Computed values

r2SCAN meta-GGA gives the (110) surface of Hf2VPt in P4/mmm (4.6 Å film) a calculated band gap of 0.00 eV.